Simulation summary

Crystal & Space group & Functional & Remark & E$_f$ [eV per atom] \\
\hline
Rb2RuBr6 & Fm-3m & OFR2 & - & -1.2 \\
TiMgBaSe$_4$ & No. 125 & DFT-PBEsol & - & -1.4 \\
YLaSb$_2$B$_2$N$_2$ & No. 99 & revTPSS & - & -0.4 \\
GeSSe & No. 24 & DFT-r2SCAN & - & -0.4 \\
CuPdO$_2$ & No. 166 & DFT-HSE06 & doubtful: the run may have ended in a false, metastable or unconverged electronic or spin state & -0.2 \\
Ag$_2$AuSc & No. 99 & DFT-r2SCAN & - & -0.4 \\
InAlZr$_8$ & No. 83 & r2SCAN+SOC & - & -0.2 \\
TiHfNS & No. 160 & DFT-HSE06 & - & -1.6 \\
Al$_3$BPAsSb$_2$ & No. 38 & r2SCAN+D3(BJ) & - & -0.1 \\
CaZnSn & C2/m & WC & - & -0.5 \\
ZnCdSSe & No. 115 & WC & doubtful: it includes the strain energy of another functional's geometry & -0.6 \\
Al$_2$Ga$_5$SbAs$_6$ & No. 160 & MS2 & doubtful: it includes the strain energy of another functional's geometry & -0.4 \\
Zn$_2$HgCdTe$_4$ & No. 156 & PET-OMat-S (machine-learned potential) & - & -0.4 \\
Zr$_3$Si$_3$N$_8$ & No. 166 & DFT-PBEsol & - & -1.1 \\
SrTaIr & P4/nmm & PET-OMAD-S (machine-learned potential) & - & -0.3 \\
VTa$_2$B$_4$ & No. 71 & DFT (LDA) & - & -0.8 \\
CaAl2C2 & P-3m1 & DFT-HSE06 & doubtful: it includes the strain energy of another functional's geometry & -0.3 \\
NaLiCs2S2 & C2/m & DFT-r2SCAN & - & -1.2 \\
Ru$_2$CaGe$_2$ & No. 139 & N12 & - & -0.5 \\
Ga3NP2 & P63mc & PBEsol+D3(BJ) & doubtful: it includes the strain energy of another functional's geometry & -0.2 \\
AlAg$_2$BTe$_3$Se & No. 1 & PET-OMAD-S (machine-learned potential) & - & -0.1 \\
CuAgRhTa & No. 216 & DFT-HSE06 & - & 0.1 \\
Ta$_2$HfN & No. 129 & optB88-vdW & doubtful: it includes the strain energy of another functional's geometry & -0.9 \\
Ga$_5$P$_2$AsSb$_2$ & No. 119 & DFT (LDA) & - & -0.2 \\